When thallous bromide (TlBr) (space group F-43m) is calculated with r2SCAN+rVV10, the magnetic moment is 0.0 μB/atom.
We ran r²SCAN on RbTl3Te4 (space group C2) and found that its magnetic moment is 0.0 μB/atom.